DFT results

- LiLaSbH (P4/nmm): r2SCAN shifted to the HSE06 gap+SOC zero-frequency electronic refractive index 3.72, optical permittivity ε_opt 13.9, refractive index at 589 nm 4.07, static electronic birefringence 0.143, birefringence value (Δn) at λ = 589 nm 0.627, optical absorption edge at 1 μm⁻¹ (direct transitions only) 1.00 eV